Calculated properties

When hexagonal ordered RhZn2Ge0.5Si0.5 (P-6m2, No. 187) is calculated with DFT-HSE06, the computed band gap is 0.00 eV. When monoclinic Ni2Co3Rh (Pm, No. 6) is calculated with DFT-r2SCAN, the volume is 11.3 Å³ per atom. We ran PBEsol+DMFT on orthorhombic FeSr2O3 (Immm, No. 71) and found that its largest lasting moment of a d shell in the paramagnet is 3.812 μB and its largest instantaneous moment of a d shell is 3.857 μB. When the point defect v_{As}^{×} (site 2 of 2) in monoclinic ordered NbAs0.5P0.5 (C2, No. 5) (36-atom supercell, referenced to the pure elements) is calculated with rSCAN (remark: doubtful: it includes the strain energy of another functional's geometry), the formation energy is 3.83 eV. We ran DFT-r2SCAN on the point defect H_{i}^{×} in hexagonal WNbTa2S8 (P-6m2, No. 187) (36-atom supercell, referenced to the pure elements) (remark: doubtful: it includes the strain energy of another functional's geometry) and found that its formation energy is -0.53 eV. When monoclinic Sn4In3TlTi4 (Cm, No. 8) is calculated with DFT-r2SCAN (remark: doubtful: the cell and its end members may not have kept one structure), the energy of mixing from TiInSn and TiTlSn in the Cmcm structure is 25.18 meV/atom. We ran DFT (LDA) on a neutral Al-on-Ag antisite (next to 6 Ag, 1 Al and 7 Mg) in Mg3Ag4Al (R-3m) (32-atom cell, from the pure elements) (remark: doubtful: it includes the strain energy of another functional's geometry) and found that its formation energy is 0.91 eV. We ran DFT-HSE06 on the (0001) surface plane of rhombohedral Bi2Se3 (bismuth(III) selenide) (R-3c, No. 167) (6.5 Å thick layer) and found that its computed band gap is 1.49 eV. In the lab, bulk Bi2Se3 (phase not stated) shows a band gap of 0.3 eV (bulk, approximate). We ran DFT-HSE06 on the point defect v_{Pb}^{×} (site 1 of 4) in triclinic Cd3Pb4S5Te2 (P1, No. 1) (28-atom supercell, referenced to the pure elements) (remark: doubtful: it includes the strain energy of another functional's geometry) and found that its formation energy is 2.08 eV. When rhombohedral Nb3Hf3Si2 (R-3, No. 148) is calculated with DFT-PBEsol, the density of states within about 0.4 eV of the Fermi level is 1.014 states/eV per atom. When monoclinic NiMn2Pt6Fe3 (C2/m, No. 12) is calculated with MACE-MPA-0 (machine-learned potential) (remark: not the ground state), the bulk modulus is 190 GPa. We ran AM05 on rhombohedral ordered Hg0.4Zn0.6Se0.6Te0.4 (R3m, No. 160) (remark: doubtful: it includes the strain energy of another functional's geometry) and found that its formation energy is -0.33 eV per atom.